Simulation summary

r2SCAN+rVV10 run on Fd-3m Mg2GeO4(110) on P63/m Ba4Ta2O9(10-10), fit 2 finished: work of separation = 1.06 J/m², shortest distance across = 1.87 Å, interface dipole = 0.800 eV